| Crystal | Symmetry | Case | Method | Theoretical electronic band gap [eV] | measured |
|---|---|---|---|---|---|
| magnesium silicon nitride | R3m | -3% biaxial strain parallel to (0001) | HSE06@PBE | 2.91 | unstrained MgSiN2 (Pna21): band gap = 5.6 eV (X-ray emission and absorption) |